Formula, Symmetry, System, Theory, Remark, Result, expt.
Li2MgSnSe4, Aem2, -, r²SCAN+rVV10, -, ρ_calc 3.86 g/cc; formation energy ΔEcp relative to the most competing phases 11 meV/atom; cohesive energy Ec 3.50 eV per atom, Li2MgSnSe4 (orthorhombic): density = 3.867 g/cm³ (calculated from X-ray cell)
Mg2Cr8Ir4Pd9Ag, P4/mmm, -, r2SCAN meta-GGA, -, enthalpy of formation -0.29 eV per atom, -
kullerudite (nickel diselenide), -, (101) slab, "HSE06, as a correction to r²SCAN+rVV10", about 0.3 eV more on a face of like energy, HSE06 depth of the valence band maximum below the vacuum level 5.29 eV; HSE06 electron affinity of the most stable surface 4.00 eV, -
La5Sc, Cmcm, (010) surface, DFT-LDA, -, surface energy γ 0.88 J/m^2, -
sodium rhenium oxide NaReO3, "P2_1/m, monoclinic", -, r2SCAN meta-GGA, -, ρ_calc 7.78 g/cc; formation energy ΔEcp relative to the most competing phases 33 meV/atom; cohesive energy Ec 5.27 eV per atom; N(EF) 0.20 per eV per atom, -
BiSc(BO3)2, "R-3, rhombohedral", -, r2SCAN meta-GGA, -, ρ_calc 5.41 g/cc; formation energy ΔEcp relative to the most competing phases -4 meV/atom; cohesive energy Ec 6.21 eV per atom, -
copper aluminum telluride Cu2AlTe3, "Cmc2_1, orthorhombic", -, DFT (PBEsol), -, bulk modulus K 59 GPa, -
lithium indium nitride Li3In17N18, "Cm, monoclinic", -, r2SCAN meta-GGA, -, enthalpy of formation -0.13 eV per atom, -